{"compound": "W (wolfram)", "space_group": "Im-3m", "system": "[010]-oriented step edge on the (100) face, no reconstruction, monolayer-high, from the (501) vicinal surface with 7.9 Å wide terraces", "method": "RPBE on rescaled PBEsol geometries", "remark": "the same calculation in r2SCAN+rVV10 missed its lab check; the unreconstructed terrace may be unstable against steps", "step formation energy E_step per unit cell along the step [meV]": -108, "step formation energy β per unit length [meV/Å]": -33.9}